First-principles data

When MgPb3SnSe5 (No. 160) (in the unit cell of MgPb3SnS5) is calculated with PET-OMAD-S (machine-learned potential), the lowest zone-center optical phonon frequency (negative if imaginary) is 42.19 cm^-1.

When Ti6N (No. 162) is calculated with GFN1-xTB (tight binding), the lowest zone-center optical phonon frequency (negative if imaginary) is 164.5 cm^-1.